1. Cu [Fm-3m], ordered alloy with Bi on 1 of 16 Cu sites, neutral Cu15Bi cell of symmetry Im-3m: GGA-PBEsol mean a-axis lattice parameter in terms of the host cell 3.663 angstrom
2. the aqueous cleavage of the Si-Si bond of SiH2(NH2)-SiH3 (a cluster model of silicon-rich nitride) by water, 3 further explicit waters, in pure water, associative path: r²SCAN-D4/SMD//B3LYP-D4 (remark: this method missed its lab check; in ωB97M-V/SMD it lies below a neighboring minimum, so is no barrier from that side) relative Gibbs energy of the third transition state (hydrogen transfer, 25 °C, separated reactants = 0) 37.3 kJ mol⁻¹
3. chd adsorbed on Ir(111) precovered with 3.1 acac per nm², 1.61 nm² cell, acac: acetylacetonate, chd: 1,3-cyclohexadiene: RPBE//rev-vdW-DF2 (remark: the same calculation in rev-vdW-DF2 missed its lab check on clean surfaces; the layer has a lower arrangement that the search missed; the search may have missed a lower arrangement of the layer; the clean surface's cell may differ in width; it binds differently on the clean surface) ΔΔE_ads vs. clean surface (positive = weaker binding) 1.18 eV
4. (001)-oriented ferroelectric PbZr0.5Ti0.5O3 film (P4mm) sandwiched between short-circuited TiN(001) electrodes, 16 cation planes thick, ending in (Zr,Ti)O2 below and PbO above, ordered alloy, rock-salt TiN strained to fit the film, abrupt single-domain model, polarized toward the top interface, planes counted from the interface that the polarization points away from: r²SCAN+rVV10 (remark: not checked against measurements; the electrode is strained by up to 5.5%) avg. cation Bader charge, cation plane no. 13 2.45 e, avg. cation Bader charge, cation plane no. 14 1.39 e, avg. cation Bader charge, cation plane no. 15 2.46 e, avg. cation Bader charge, cation plane no. 16 0.79 e
5. the aqueous cleavage of the Si-O bond of Si(OH)-O at a corner of the cage Si4O6, whose other corners bear H (a cluster model of SiO2) by H3PO4, 3 further explicit waters, etchant at 1 mol/L, associative path: PBE0-D3(BJ)/SMD//B3LYP-D4 (remark: this method missed its lab check; the change with temperature is unreliable) lg(k/s⁻¹) per bond from Eyring theory at 80 °C and c(etchant) = 1 mol/L 3.9, lg(k/s⁻¹) per bond from Eyring theory at 160 °C and c(etchant) = 1 mol/L 3.5
6. FeF3 bulk phase [R-3c], etch reaction FeF3(s) + 3 Hacac(g) → Fe(acac)3(g) + 3 HF(g): rev-vdW-DF2//r²SCAN+rVV10 (remark: only r2SCAN+rVV10 has a lab check's verdict; another spin state is close in energy) overall energy of reaction per atom etched 1.35 eV
7. gas-phase abstraction reaction of SiH(CH3)3 with CF3 to give Si(CH3)3 and CHF3: transition-state theory with Eckart tunneling on PBE0-D3(BJ)//ωB97X-D3(BJ) log10 of the bimolecular rate constant in cm³/(molecule·s) at 100 °C (high-pressure limit) -14.2, log10 of the bimolecular rate constant in cm³/(molecule·s) at 200 °C (high-pressure limit) -14.0, log10 of the bimolecular rate constant in cm³/(molecule·s) at 300 °C (high-pressure limit) -13.9, log10 of the bimolecular rate constant in cm³/(molecule·s) at 400 °C (high-pressure limit) -13.8
8. ZnO, oxygen vacancy neighboring a gallium-on-zinc substitution (V_O–Ga_Zn), N↑ − N↓ equivalent to 0 μB at q = +3 and 1 μB at q = +2, higher-lying local minimum at q = +3: DD-r²SCAN (remark: one charge is never the lowest (negative U); the pair isn't bound at some charges; such values missed their lab check) reorganization energy in charge state +3, from the optimized geometry of charge state +2 1.36 eV, Huang–Rhys factor in charge state +3, starting from the geometry of charge state +2 73, ħΩ (charge +3, +3/+2 configuration coordinate) 16 meV, ħΩ (charge +2, +3/+2 configuration coordinate) 20 meV
9. Mo3Si [Pm-3n, cubic], unsupported (100) film with a thickness of 0.92 nm, made, 7 atomic planes ending in Mo/Si at each surface, along whichever <100> direction in the film plane conducts better, 300 K: PBEsol on rescaled r²SCAN geometries (remark: not checked against measurements) ballistic conductance per width G/W at -0.2 eV relative to the Fermi level 6.88 G₀/nm, ballistic conductance per width G/W at -0.1 eV relative to the Fermi level 8.03 G₀/nm, ballistic conductance per width G/W at +0.1 eV relative to the Fermi level 8.71 G₀/nm, ballistic conductance per width G/W at +0.2 eV relative to the Fermi level 8.41 G₀/nm
10. the reaction RhO(chd)* → Rh(chd)* + O* on Rh(211), chd: 1,3-cyclohexadiene: harmonic transition-state theory on RPBE//rev-vdW-DF2 (remark: an adsorbate's ring lies on the surface, and has nearly left its metal) log10 kf(200 °C) in s⁻¹ 10.7, log10 kf(300 °C) in s⁻¹ 11.0, log10 kf(400 °C) in s⁻¹ 11.3
11. Ga7AlAs8 [F-43m, cubic], phosphorus interstitial (P_i), ordered structure, atoms exchanged with the bulk elements: HSE (remark: a lower state may be missing; not checked against measurements) formation energy with the Fermi level at midgap 3.38 eV, q minimizing the formation energy E_f(q) at EF = Eg/2 above the VBM 1 e, charge-state +1 formation energy (EF at the VB maximum) 2.64 eV, charge-state 0 formation energy (EF at the VB maximum) 3.45 eV, charge-state -1 formation energy (EF at the VB maximum) 4.32 eV
12. hexagonal La2O3, iron-on-lanthanum substitution (Fe_La), N↑ − N↓ equivalent to 6 μB at q = +3 and 7 μB at q = +2, higher-lying local minimum at q = +3: HSE (remark: the same atoms are lower as another defect; may be a broken-symmetry spin state; such energies were too low in their lab check) Eem for electron capture at q = +3 (vertical, if radiative) 3.70 eV
13. NiSi [Pnma, orthorhombic], antimony diffusion via vacancies, Si-site species + V_Si pair, cell setting with b < a < c: PBEsol on r²SCAN geometries (remark: not checked against measurements) Eb(solute–vacancy), with Eb > 0 for attraction 0.51 eV
14. single Co adatom on Al(111) with Mn in a quarter of its top layer: GGA-PBEsol (remark: the same calculation in r2SCAN+rVV10 missed its lab check on metal adatoms; the adatom is metastable, as it's lower once it enters or rearranges the surface; the adatom is partly embedded, or the surface buckles under it; functionals disagree on its spin; the added element's arrangement is assumed) E_ads (vs. isolated atom, negative = bound) -5.693 eV
15. saddle point for S migration into the Nb(110) surface, sulfur coverage 1.6 nm⁻², connecting the most favorable sites at most 2.15 Å and 2.15–4.3 Å beneath the surface: rev-vdW-DF2 largest host-lattice atomic displacement u_max 0.78 angstrom, elastic energy of the host crystal 3.14 eV
16. amorphous In-Zn oxide (In:Zn = 1:1), O atom (bonded to 2 In and 2 Zn; 2.97 Å from the defect) at an O vacancy holding one H (charge +1; as H on metal; the missing O was bonded to 2 In and 2 Zn; nearest metals Zn at 1.9 Å, In at 2.1 Å, In at 2.2 Å, Zn at 2.3 Å and Zn at 3.0 Å): LAK on r²SCAN geometries (remark: such values missed their lab check; a learned potential made the glass) C_Q(¹⁷O) -1.57 MHz
17. parallel bilayer of GaS with its upper layer shifted 1/6 of the cell's long diagonal from AbbA AbbA stacking, under a vertical pressure of 1 GPa, sites lettered from the bottom, anions in capitals, AbbA BccB is at 1/3: r²SCAN+rVV10 (remark: not checked against measurements) energy (enthalpy) referenced to the AbbA BccB stacking 63.22 meV per unit cell, interlayer separation measured between the facing planes of atoms 3.361 angstrom, electrostatic potential offset between vacuum plateaus (top minus bottom) -1.7 mV
18. bilayer of H-WSTe (S-W-Te from the bottom) sliding from AbA BcB to AbA CaC stacking, stacking written from the bottom layer up, anion sites capitalized: LDA (remark: not checked against measurements; rough, as the gap is nearly or fully closed; the LDA lacks long-range dispersion) interlayer binding energy (in AbA BcB stacking) 14.93 meV/Å²
19. amorphous Ga-Zn oxide (Ga:Zn = 2:1), O atom (bonded to 3 Ga; 2.67 Å from the defect) at an O vacancy with one H 3.0 Å away (charge -1; as H on metal; the missing O was bonded to 2 Ga and 2 Zn; the metals nearest to the vacant site are Ga at 1.1 Å, Ga at 1.7 Å, Zn at 2.5 Å, Ga at 3.2 Å and Zn at 3.4 Å): HSE06 on r²SCAN geometries (remark: such values missed their lab check; a learned potential made the glass; metals trap two of the electrons; includes a lasting rearrangement of the glass) C_Q(¹⁷O) 6.35 MHz
20. α-Al2O3 [R-3c, rhombohedral], zinc-on-aluminum substitution neighboring a silicon-on-aluminum substitution (Zn_Al–Si_Al), charge -1, spin 1/2, about C1 symmetry, nucleus: Al with 6 O at 1.84 to 1.97 Å, 3.37 Å from the atom with the most spin: r²SCAN on HSE06 geometries (remark: this charge is never the stable one) quadrupole coupling constant CQ(²⁷Al) 2.50 MHz, integrated spin magnetization in the atom's Voronoi volume 0.005 electrons
21. CH2-bridged OSG (SiCOH) with CH2 at 25% of the bridging sites (modeled as Si32C16O48H32), reaction Si-C + HBr → Si-Br + H-C of one molecule with one Si-C bond, attack on Si bonded to 2 O and 2 C, cleaving one 1.87 Å bond to C that carries 2 H and 2 Si, at 108°, 108° and 120° to that bond, site chosen for low TS energy: r²SCAN+rVV10 (remark: this method missed its lab check on reaction energies; the glass is a bond-switching model) Gibbs free energy of reaction at 25 °C with each gas at 1 bar 0.73 eV, Gibbs free energy of reaction at 400 °C with each gas at 1 bar 1.29 eV, Gibbs free energy of reaction at 900 °C with each gas at 1 bar 2.02 eV
22. initially clean (010) facet of α-phase MoO3 with HCl adsorbed to a surface density of 1.5 × 10¹⁴ molecules/cm², lateral cell area of 1.29 nm²: r²SCAN+rVV10 (remark: the slab may be too thin) vacuum level shift relative to the unmodified surface, referenced to the electrostatic potential deep in the slab 0.00 eV
23. HfZrO4 [Pc], W on Hf's site next to a vacancy of O, polar orthorhombic phase, Hf and Zr in alternate (001) planes, charge -1, spin 1/2, on the O site with 1 Hf and 2 Zr at a mean 2.11 Å, about C1 symmetry, nucleus: O with 1 Hf at 2.06 Å, 1 W at 2.06 Å and 1 Zr at 2.26 Å, 2.06 Å from the atom with the most spin: PBEsol on HSE06 geometries (remark: this charge is never the stable one; the ground state is unsure; the sign means little, as η is near 1) ¹⁷O CQ -2.83 MHz
24. Cl-terminated α-cristobalite SiO2(101) (4.9 Cl nm⁻²), etch step (*O)3SiCl + HF(g) + NH3(g) → (*O)2SiClF + *OH + NH3(g) (HF breaking the Si-O back bond, with NH3 as the proton's relay), periodic slab with a lateral area of 1.63 nm²: HSE06-D3(BJ)//r²SCAN+rVV10 with a CCSD(T) cluster correction (remark: r2SCAN+rVV10 missed its lab check on barriers) ΔE‡ relative to the adsorbed reactants 0.82 eV, transition-state energy relative to the separated reactants 0.01 eV, reverse activation barrier with respect to the adsorbed final state 0.32 eV
25. amorphous ternary oxide containing gallium and zinc in a mole ratio of 1 to 2, mean spectrum of 8 random O atoms, sample 4, generated by quenching, no defect introduced, smeared by 1 eV, energy axis anchored to the peak position measured for ZnO: r²SCAN with a full core hole (remark: not checked against measurements; a learned potential made the glass) σ_peak of the O K-edge absorption (single peak) 1.05 Mb
26. all-amorphous Hf0.5Zr0.5O2-on-SiO2 stack, O atom (bonded to 3 Zr at 2.02 to 2.09 Å; 2.3 Å from the defect's centre; 5.2 Å into the amorphous Hf0.5Zr0.5O2 from the interface) at an O vacancy (charge 0; 5.6 Å into the amorphous Hf0.5Zr0.5O2 from the interface) in a stack: HSE06 ΔSCF (remark: atoms' shifts narrowly missed their lab check; one small model of the interface; includes a wider rearrangement of the stack) ΔEB(O 1s) relative to the same atom in the defect-free system 0.03 eV
27. polar Pca2₁ Hf0.5Zr0.5O2 containing Eu on 6.25% of cation sites together with compensating O-site vacancies on 1.56% of O sites, zero stress, single Hf15Zr15Eu2O63 SQS, homogeneous polarization switching via the tetragonal phase: r²SCAN+rVV10 (remark: the tetragonal structure is distorted) mean distance moved by the anions relative to the cations 0.534 angstrom, average dynamical charge per anion along the switching path -1.96 e
28. amorphous ternary oxide containing indium and gallium in a mole ratio of 1 to 1, In atom (bonded to 6 O; 3.06 Å from the defect) at interstitial H (charge -1; as H on metal; nearest metals In at 1.8 Å, In at 2.1 Å, In at 3.1 Å, Ga at 3.3 Å and Ga at 3.3 Å): r²SCAN (remark: not checked against measurements; a learned potential made the glass; usually not the lowest form at this charge; includes a lasting rearrangement of the glass; without the cell's charged background, about 0.2 eV higher per unit of positive charge; with the core hole its sign may differ) In 1s BE shift (initial state only) vs. mean In BE of the defect-free film 0.11 eV, initial-state In 1s core-level binding energy shift relative to the same atom in the defect-free structure 0.09 eV
29. the reaction Mo((CH3)3CN)2(N(CH3)2)2* → Mo((CH3)3CN)2(CH3NCH2)(N(CH3)2)* + H* on Mo(321) precovered with 7.8 O per nm², 1.67 nm² cell: rev-vdW-DF2 (remark: this method missed its lab check on clean surfaces' barriers; the layer rearranges into a higher form than its reference, and a lower one may exist; the clean surface's value is doubtful) transition-state energy relative to that on the clean surface, both referenced to the gas phase 2.36 eV
30. interstitial oxygen close to the interface of o-HfO2(100) with amorphous SiO2, 1.2 Å inside a-SiO2 from interface 1, coordinated by 2 O (q = +2) or by 1 Hf and 1 Si (q = -2): r²SCAN (remark: one site in one model; includes a wider rearrangement of the stack; the defect moves or rebonds away from this site; its depth differs with its charge; the same calculation in HSE06 missed its lab check) effective correlation energy U (negative for negative-U behavior), charge state +1 1.14 eV, effective correlation energy U (negative for negative-U behavior), charge state 0 0.93 eV
31. RuAl [Pm-3m, cubic], interstitial-interstitial N–O complex, CsCl type structure, 108-site supercell, 2.42 Å apart, sharing 1 host neighbour, N beside 2 Al and 4 Ru, O beside 2 Al and 2 Ru: RPBE on rescaled r²SCAN geometries (remark: not checked against measurements; the interaction reaches far, so further shells and periodic images may matter) Eb (positive if bound) -0.380 eV
32. the gas-phase protolysis SnH(CH3)3 + H2 → SnH2(CH3)2 + CH4: CCSD(T)//ωB97X-D3(BJ) (remark: the same calculation in ωB97M-V missed its lab check on activation energies; its basis overbinds saddles with such heavy atoms, so the barrier is probably too low) activation enthalpy at 298 K relative to the separated reactants on the singlet surface 277.7 kJ mol⁻¹